Simulation summary

Task: estimate the r2SCAN+rVV10 result for an unsupported (011) nanosheet comprising 8 cationic layers of orthorhombic Pca21-HfO2 (polar axis [001], F-substituted surfaces, 3 O per 37 Å² on each face exchanged for 2 F apiece) (remark: not checked against measurements; the k-mesh can miss a band edge).
Answer: electron affinity from the bulk CBM at the positive polar surface 3.39 eV and bulk-referenced electron affinity (negative polarization face) 4.54 eV

Q: What does one-shot HSE06 on r2SCAN+rVV10 orbitals and geometries give for an isolated slab with 3 metal-atom layers built from bulk P42/nmc Hf0.5Zr0.5O2 in the (101) orientation (indexed using lattice parameters 3.6, 3.6 and 5.2 Å, alternating planes of hafnium and zirconium, uptake of 4 H2O per 45 Å² cell on each face) (remark: not checked against measurements; it may have no barrier to the lower form; sensitive to the arrangement of H; only metastable; the k-mesh can miss a band edge)?
A: The EA (bulk band edge, higher-vacuum-level surface) is 0.53 eV and the E_ea relative to the bulk conduction-band edge (face with the lower vacuum energy) is 0.50 eV.

Task: estimate the one-shot HSE06 on r2SCAN+rVV10 orbitals and geometries result for a free-standing α-PbO2-type (Pbcn) TiO2(110) slab with 6 cation layers (indexing cell: 4.5 × 5.5 × 4.9 Å, adsorbates: none) (remark: not checked against measurements; one-shot gaps come out too wide in this compound; the k-mesh can miss a band edge).
Answer: E_vac − E_CBM averaged over both faces 3.58 eV and calculated E_gap (counting any surface states) 4.6 eV

Q: What does one-shot HSE06 on r2SCAN+rVV10 orbitals and geometries give for a free-standing (111) film of 5 cation layers cut from polar orthorhombic (Pca21) ZrO2 (polar axis c, at -1.5% biaxial strain, with 1 × (OH⁻ added on the positive face and H⁺ added on the negative face) per 44 Å² cell) (remark: not checked against measurements; sensitive to the arrangement of H; the k-mesh can miss a band edge)?
A: The electron affinity from the bulk CBM at the positive polar surface is 1.91 eV and the bulk-referenced electron affinity (negative polarization face) is 1.69 eV.

Q: What does r2SCAN+rVV10 give for an isolated slab of 6 cation layers cleaved from bulk rutile GeO2 (P42/mnm) along the (101) plane (clean film held at +2% biaxial lattice strain) (remark: not checked against measurements; the k-mesh can miss a band edge)?
A: The bulk-referenced electron affinity (average of the two surfaces) is 6.42 eV.